{"compound": "bare AlN(10-10)", "system": "ordered monolayer of the alcohol C18H38O (R-OH → RO* + H*, R = octadecyl, H* on a surface anion), 3.24 molecules per nm², 1 per cell", "method": "optB88-vdW on rev-vdW-DF2 geometries", "remark": "this kind of calculation missed its lab check; such changes were mostly too negative", "change in work function on coating (the step in the vacuum level, with no band bending) [eV]": -0.06}
{"compound": "clean Rh(111)", "system": "ordered monolayer of the phosphonic acid C6H2F5O3P (R-PO(OH)2 → RPO3H* + ½ H2, R = pentafluorophenyl), 2.68 molecules per square nanometre, with 1 in the computational cell", "method": "rev-vdW-DF2", "remark": "this kind of calculation missed its lab check; such changes were mostly too negative", "change in work function on coating [eV]": -0.51}
{"compound": "uncoated rutile-phase TiO2(110)", "system": "ordered monolayer of the thiol C12H10S (R-SH → RS* + H*, R = biphenyl-4-yl, H* on a surface anion), 5.23 molecules per square nanometre, with 2 in the computational cell", "method": "rev-vdW-DF2", "remark": "this kind of calculation missed its lab check; sensitive to the slab's thickness; such changes were mostly too negative; not every molecule is bonded to the surface; protons moved, so the layer isn't quite the equation's product; may be far off, as the layer closes the slab's gap", "change in work function on coating (the step in the vacuum level, with no band bending) [eV]": -0.88}